Computed values

According to Boltzmann equation in the hybrid HSE06, Mg4VO5 (C2/m, no. 12) (temperature: 300) has a mean relative phonon linewidth at room temperature (BTE, HSE06) of 0.75 % and a fractional contribution of the wave-like channel to κ_ph at room temperature (BTE, HSE06 force constants) of 2.05 %.
At the Boltzmann equation in the hybrid HSE06 level, Mg2GaCr3S8 (R-3m, no. 166) (temperature: 300) shows a mean relative phonon linewidth at room temperature (BTE, HSE06) of 0.87 % and a fractional contribution of the wave-like channel to κ_ph at room temperature (BTE, HSE06 force constants) of 2.65 %.
At the Boltzmann equation in the hybrid HSE06 level, CrNbO4 (C2/m) (temperature: 300) shows a mean relative phonon linewidth at room temperature (BTE, HSE06) of 1.06 % and a fractional contribution of the wave-like channel to κ_ph at room temperature (BTE, HSE06 force constants) of 1.97 %.